DFT results

compound & case & functional & remark & reaction enthalpy ΔH at T = 298 K [eV] \\
\hline
the reaction Ru(cymene)(chd)(g) + 32 O3(g) → Ru(s) + 16 CO2(g) + 11 H2(g) + 32 O2(g) & chd: 1,3-cyclohexadiene, cymene: p-cymene & CCSD(T) with measured sublimation enthalpies & - & -114.20 \\
the reaction Mo(PhEt)2(g) + 8 HCHO(g) → Mo(s) + 8 C2H2(g) + 8 CO(g) + 10 H2(g) & PhEt: ethylbenzene & ωB97M-V with measured sublimation enthalpies & this method missed its lab check & 17.35 \\
reaction Rh(hfac)(CO)2(g) + 5/4 O2(g) → Rh(s) + CF3CHO(g) + 3/2 CF2O(g) + 1/2 CO2(g) + 3 CO(g) & hfac: hexafluoroacetylacetonate & ωB97M-V with measured sublimation enthalpies & this method missed its lab check & -3.79 \\